First-principles data

Compound	System	Functional	Remark	Initial-state Zn 1s binding-energy shift (relative to its element's mean in the defect-free film) [eV]	Initial-state Zn 1s binding-energy shift (relative to the same atom without the defect) [eV]
a-InGaZnO4 model prepared by cooling at 270 K/ps	Zn atom (bonded to 4 O; 3.25 Å from the defect) at an O vacancy (charge +2; the missing O was bonded to 3 In and 1 Zn; nearest metals In at 1.8 Å, Zn at 2.2 Å, In at 2.4 Å, In at 2.6 Å and Zn at 3.3 Å)	r²SCAN	not checked against measurements; a learned potential made the glass; includes a lasting rearrangement of the glass; without the cell's charged background, about 0.2 eV higher per unit of positive charge; with the core hole its sign may differ	0.14	0.41